[HSE06 hybrid DFT] Cs4CdZnPb2 (space group C2/m), Hg substituting for Zn, 1 in 4: computed maximum gap around the Fermi energy = 0.679 eV, computed HOMO-LUMO gap = 0.679 eV
[HSE06 hybrid DFT] RhMo2V3(110) (space group P4/mmm, #123), 6.4 Å thick film: DOS within ~0.2 eV of EF = 0.712 states/eV per atom
[r2SCAN+SOC] SrAu4CuGa2 (space group R-3m), Cd substituting for Cu, 1 in 4 (remark: doubtful: it includes the strain energy of another functional's geometry): energy of substitution = 0.08 eV
[r2SCAN+D3(BJ)-ATM] Mo3Ta3Hf2C8 (space group P1, #1): DOS within ~0.4 eV of EF = 0.287 states/eV per atom